DFT results

Calculations on Se$_\text{Cl}$ in thorium nitride chloride (P4/nmm) (substitution level 1/16) with DFT (r2SCAN) yield a cell spin magnetic moment of 1 μB and a maximum spin magnetic moment on a single atom of 0.177 μB.

With DFT-PBEsol, we obtain for a neutral As-on-Ga antisite (site 2 of 5) in InGa5As4Sb2 (P3m1) (36-atom cell) (remark: doubtful) a cell spin magnetic moment of 0.372 μB and a maximum spin magnetic moment on a single atom of 0.066 μB.

Calculations on As$_\text{S}$ (site 4 of 4) in Mo1 S4 Se2 Te2 W3 (P3m1) (substitution level 1/16) with DFT-PBEsol (remark: doubtful) yield a cell spin magnetic moment of 0.000 μB and a maximum spin magnetic moment on a single atom of 0.000 μB.

With hybrid DFT (HSE06), we obtain for a neutral H interstitial in Sr3Fe2O4Cl2 (I4/mmm) (33-atom cell) a cell spin magnetic moment of 21 μB and a maximum spin magnetic moment on a single atom of 3.379 μB.

With DFT (LDA), we obtain for Br$_\text{I}$ in I6 V1 Zr1 (P-31m) (substitution level 1/18) (remark: not the ground state; doubtful: the moment doesn't fit the electron count, so bands are partly filled on this k-mesh) a cell spin magnetic moment of 8.279 μB and a maximum spin magnetic moment on a single atom of 2.627 μB.

With DFT (LDA), we obtain for Pb$_\text{Ga}$ in Ga1 K1 Po2 (I4/mcm) (substitution level 1/8) (remark: doubtful) a cell spin magnetic moment of 0.333 μB and a maximum spin magnetic moment on a single atom of 0.050 μB.

Calculations on O$_\text{F}$ (site 2 of 3) in Ca1 Cr1 F5 (C2/c) (substitution level 1/20) with DFT-PBEsol yield a cell spin magnetic moment of 11 μB and a maximum spin magnetic moment on a single atom of 2.465 μB.

Calculations on Ga$_\text{Si}$ in pyrochlore indium pyrosilicate (substitution level 1/8) with DFT-PBEsol yield a cell spin magnetic moment of 0.999 μB and a maximum spin magnetic moment on a single atom of 0.084 μB.